DFT results

m-ZrO$_{2}$, $\mathrm{V_{O}}$–$\mathrm{Mg_{Zr}}$ center, charge +1, spin 1/2, on the O site with 3 Zr at a mean 2.09 Å, about C1 symmetry, nucleus: O with 3 Zr at 2.05 to 2.20 Å, 2.6 Å from the atom with the most spin by r2SCAN on HSE06 geometries (remark: this charge is never the stable one; the sign means little, as η is near 1) => ¹⁷O C$_{Q}$ -1.55 MHz
zircon-type HfSiO$_{4}$, $\mathrm{Ti_{Hf}}$–$\mathrm{N_{O}}$ center, charge 0, spin 1/2, about Cs symmetry, nucleus: O with 1 Si at 1.63 Å and 2 Hf at 2.11 to 2.28 Å, 2.86 Å from the atom with the most spin, mean of 2 alike by DD-PBE0 on HSE06 geometries (remark: the sign means little, as η is near 1) => ¹⁷O C$_{Q}$ 2.76 MHz
MgO, $\mathrm{Ti_{Mg}}$–$\mathrm{Ga_{Mg}}$ center, charge -1, spin 1, about C2v symmetry, nucleus: O with 5 Mg at 2.03 to 2.11 Å and 1 Ti at 2.20 Å, 2.2 Å from the atom with the most spin, mean of 2 alike by r2SCAN on HSE06 geometries => ¹⁷O C$_{Q}$ -0.40 MHz, net spin within the atom's Voronoi cell 0.062 electrons
monoclinic HfO$_{2}$, $\mathrm{Li_{i}}$–$\mathrm{C_{O}}$ center, charge 0, spin 1/2, on the O site with 4 Hf at a mean 2.20 Å, about C1 symmetry, nucleus: O with 4 Hf at 2.15 to 2.22 Å, 2.71 Å from the atom with the most spin by r2SCAN on HSE06 geometries => ¹⁷O C$_{Q}$ -0.67 MHz, net spin within the atom's Voronoi cell 0.023 electrons
rutile SnO$_{2}$, $\mathrm{Au_{Sn}}$ defect, charge -1, spin 1, about D2h symmetry, nucleus: O with 2 Sn at 2.02 Å and 1 Au at 2.16 Å, 2.16 Å from the atom with the most spin, mean of 4 alike by r2SCAN on HSE06 geometries (remark: the ground state is unsure) => ¹⁷O C$_{Q}$ 7.35 MHz, net spin within the atom's Voronoi cell 0.155 electrons
alpha-Al$_{2}$O$_{3}$ in R$\bar{3}$c, No. 167, $\mathrm{Ag_{i}}$ defect, charge 0, spin 1/2, about C3 symmetry, nucleus: O with 4 Al at 1.92 to 2.11 Å and 1 Ag at 2.27 Å, 4.03 Å from the atom with the most spin, mean of 3 alike by r2SCAN on HSE06 geometries (remark: this charge is never the stable one) => ¹⁷O C$_{Q}$ 1.91 MHz, net spin within the atom's Voronoi cell 0.006 electrons
low quartz (SiO$_{2}$), $\mathrm{O_{i}}$–$\mathrm{Zr_{Si}}$ center, charge -1, spin 1/2, about C1 symmetry, nucleus: O with 1 Si at 1.79 Å, 1 O at 2.04 Å and 1 Zr at 2.06 Å, part of the defect and with the most spin by r2SCAN on HSE06 geometries => ¹⁷O C$_{Q}$ -8.11 MHz, net spin within the atom's Voronoi cell 0.572 electrons
ordered Hf$_{0.5}$Zr$_{0.5}$O$_{2}$ in Pc, No. 7, $\mathrm{V_{O}}$–$\mathrm{Sr_{Hf}}$ center, polar orthorhombic phase, Hf and Zr in alternate (001) planes, charge +1, spin 1/2, on the O site with 2 Hf and 1 Zr at a mean 2.11 Å, about C1 symmetry, nucleus: O with 1 Hf at 2.11 Å, 2 Zr at 2.17 to 2.18 Å and 1 Sr at 2.72 Å, 2.67 Å from the atom with the most spin by r2SCAN on HSE06 geometries (remark: this charge is never the stable one; the sign means little, as η is near 1) => ¹⁷O C$_{Q}$ -1.68 MHz
ZnGaInO$_{4}$ in P2/m, No. 10, $\mathrm{Co_{Ga}}$ defect, Ga and Zn ordered in rows, charge -1, spin 3/2, about Cs symmetry, nucleus: O with 1 Ga at 1.85 Å, 2 Zn at 1.96 Å and 1 Co at 2.26 Å, 2.26 Å from the atom with the most spin by r2SCAN on HSE06 geometries => ¹⁷O C$_{Q}$ 3.39 MHz, net spin within the atom's Voronoi cell 0.036 electrons
rutile TiO$_{2}$, $\mathrm{Tc_{Ti}}$ defect, charge -1, spin 1, about D2h symmetry, nucleus: O with 3 Ti at 1.93 to 1.99 Å, 5.39 Å from the atom with the most spin, mean of 4 alike by HSE06 hybrid DFT (remark: the sign means little, as η is near 1) => ¹⁷O C$_{Q}$ 1.66 MHz, quadrupole asymmetry parameter 0.91
ZrSiO4 in I41/amd, N on O's site, charge +3, spin 1, about C1 symmetry, nucleus: O with 1 Si at 1.63 Å and 2 Zr at 2.17 to 2.23 Å, 2.95 Å from the atom with the most spin by r2SCAN on HSE06 geometries (remark: this charge is never the stable one; a lower, rearranged state exists) => ¹⁷O C$_{Q}$ -2.29 MHz, net spin within the atom's Voronoi cell 0.016 electrons
monoclinic Ga$_{2}$O$_{3}$, $\mathrm{Si_{Ga}}$–$\mathrm{C_{O}}$ center, charge 0, spin 1/2, on the Ga site with 4 O at a mean 1.84 Å and the O site with 3 Ga at a mean 1.87 Å, about C1 symmetry, nucleus: O with 3 Ga at 1.85 to 1.93 Å, 2.76 Å from the atom with the most spin by r2SCAN on HSE06 geometries => ¹⁷O C$_{Q}$ 6.34 MHz, net spin within the atom's Voronoi cell 0.050 electrons